Simulation summary

Ga$_{2}$AsSb (No. 156), selenium-for-arsenic substitution (site 3 of 3), 1 in 9; DFT-LDA; computed electronic gap between occupied and empty levels: 0.000 eV
GaBAs$_{2}$ (No. 115), silicon-for-gallium substitution, 25% Si; optB88-vdW; computed electronic gap between occupied and empty levels: 0.000 eV
1:2 ordered perovskite Ba$_{3}$MgNb$_{2}$O$_{9}$, titanium-for-niobium substitution, 25% Ti; LAK; computed electronic gap between occupied and empty levels: 0.000 eV
BaSrAl8 (C2/m), Zn substituting for Al (site 3 of 3), 1 in 24; SCAN; computed electronic gap between occupied and empty levels: 0.000 eV